Simulation summary

Y2CoRhGa (Imm2) / r²SCAN / formation energy -0.6 eV/atom
Ni6Be5B (Cmmm) / r²SCAN / formation energy -0.4 eV/atom
BaTcH9 (P63/mmc) / r²SCAN / formation energy -0.3 eV/atom
double perovskite Nd2NiMnO6 / r2SCAN+U / formation energy -2.8 eV/atom
La8CuMn7O24 (P4/mmm) / r2SCAN+U / formation energy -2.9 eV/atom
Cu2Au6Sn (C2/m) / r²SCAN / formation energy 0.0 eV/atom
RhInGa (Pnma) / r²SCAN / formation energy -0.5 eV/atom
Fe2H2Br7 (P1) / r2SCAN+U+rVV10 / formation energy -0.5 eV/atom
Tl2WBr6 (I4/m) / r2SCAN+U+rVV10 / formation energy -0.8 eV/atom
Ba3Zn2Sb4 (C2/m) / r2SCAN+rVV10 / formation energy -0.8 eV/atom
Cu2Mn3TiS8 (R-3m) / r²SCAN / formation energy -0.9 eV/atom
Ba3Ce2(CO3)5F2 (C2/m) / r2SCAN+U / formation energy -2.8 eV/atom